Computed values

Within HSEsol, a neutral N interstitial in Ti7TaC4 in R3m (24-atom cell) is found to have a mean density of states in a window of roughly ±0.4 eV centred on E_F of 0.348 states/eV per atom.